First-principles data

We ran HSE12s+SOC on Ni4SiAs3 in P-6m2 and found that its DOS within ~0.2 eV of EF is 0.265 states/eV per atom. We ran PBEsol on TiTaZn4 in P4/mmm (remark: without LO-TO splitting) and found that its highest optical phonon frequency at Γ is 256 cm-1. When ordered Mg0.75Cd0.25O in Cmmm is calculated with r2SCAN, the electron effective mass m* is 0.31 m_e. We ran BEEF-vdW on ZrTaAlC in P63mc and found that its E_f is -0.64 eV atom⁻¹. We ran HSE06 on AgCuCl6 in R-3 (remark: without LO-TO splitting) and found that its highest optical phonon frequency at Γ is 287 cm-1. We ran HLE17 on HfZr2GeC4 in P3m1 and found that its directionally averaged hole effective mass (harmonic mean) is 1.269 m_e. When Lu2BiAsO8 in C2 is calculated with r2SCAN, the mean As-site bond distance (CN = 6) is 2.090 Å. When Cs2GeP2 in Ibam ((100) plane strained biaxially by -1.2%) is calculated with r2SCAN (remark: without LO-TO splitting), the highest optical phonon frequency at Γ is 363 cm-1. When K in Im-3m is calculated with PBEsol, the electron-phonon resistivity at 300 K is 6.0 μΩ-cm. When K (Im-3m) is measured, the resistivity is 6.3 μΩ cm (273 K). We ran rVV10 on K3Ga3SeS2Te3 in P1 and found that its calculated density is 4.064 g/cm3, its avg. NN distance rNN is 2.698 Å, its unit-cell edge length a is 5.730 Å, its b-axis length is 7.645 Å, its lattice parameter c is 8.877 Å and its mean K-site bond distance (CN = 4) is 3.344 Å. We ran HSE06 on BeCuGaSe3 in Cm and found that its E_f is -0.71 eV atom⁻¹. When ordered Ge0.5Si1.5C3 in Cm (external pressure of 10 GPa) is calculated with r2SCAN, the theoretical energy gap is 0.00 eV. We ran rVV10 on Ta2SnVS8 in Pmm2 and found that its DOS within ~0.4 eV of EF is 0.409 states/eV per atom, its spin polarisation near the Fermi level is -18.55 % and its maximum local spin moment is 1.176 μB. When RbCl2F in P4/mmm ([100] axis strained uniaxially by +1%) is calculated with BEEF-vdW, the mean atomic volume is 29.4 A^3/atom. We ran HISS on Ti2VC3 in Immm and found that its θD from the mean sound velocity is 1033 K. When BeAg2I4 in I-42m is calculated with HSE06, the theoretical energy gap is 3.59 eV.